Calculated properties

1. amorphous SiO2 with 4.1 OH per nm², reaction O-H* + Ru(dmpd)2 → O-Ru(dmpd)* + Hdmpd (Ru(dmpd)2 = bis(2,4-dimethylpentadienyl)ruthenium) at a full inhibitor layer of acetic acid (bound by AcOH + OH* → C2H3O2* + H2O; 3.4 per nm²), less one molecule per cell,, 1.45 nm² cell, gas at 10 Pa: transition-state theory on ωB97M-V//r2SCAN+rVV10 (remark: not checked against measurements; a lower path may exist; a spectator ligand has slipped on or left its metal; an unconfirmed saddle; one patch of a glass that a learned potential made; the slab has a lower form; with estimated vibrations) log10 of the first-order rate constant for reaction of the adsorbed species, in s⁻¹, at 250 °C -8.6
2. wurtzite aluminium nitride, substitutional carbon on the nitrogen site, charge +1, spin 1, about C1 symmetry, nucleus: Al with 3 N at 1.86 to 1.89 Å and 1 C at 1.97 Å, 1.97 Å from the atom with the most spin: PBEsol on HSE06 geometries (remark: the sign means little, as η is near 1) ²⁷Al nuclear quadrupole coupling constant (NQCC) -2.67 MHz